First-principles data

Crystal	Symmetry	Method	Result
orthorhombic Cu$_2$GaF$_6$	Pnnm	r2SCAN+U	E above hull 77 meV atom⁻¹; mass per unit volume 4.57 g/cm3
orthorhombic Rb$_2$NaGaAs$_2$	Ibam	r2SCAN+rVV10	Rb 4p electron count per atom (filled states) 6.0; normalized first moment of the occupied Rb 4p projected density of states about the VBM -11.98 eV; Ga 4s electron count per atom (filled states) 1.1; normalized first moment of the occupied Ga 4s projected density of states about the VBM -6.15 eV; Ga 4p electron count per atom (filled states) 1.9; As 4s electron count per atom (filled states) 1.6
NASICON-type RbSn$_2$(PO$_4$)$_3$	-	r2SCAN shifted to the HSE06 gap	energy at which direct absorption first reaches 1 per micrometre 6.43 eV; calculated onset energy in excess of the band gap E$_g$ 0.72 eV; energy at which direct absorption first reaches 10 per micrometre 6.92 eV; coefficient of direct absorption for 589 nm light 0.00 per μm; limiting efficiency of a 0.5-micrometre-thick solar cell based on the direct absorption spectrum 0.0 %
tetragonal Ag$_3$Zn$_4$Ga	P4/mmm	DFT (r2SCAN)	mean Bader atomic volume of silver 17.5 Å³; mean Bader atomic volume of zinc 14.0 Å³; mean Bader atomic volume of gallium 16.9 Å³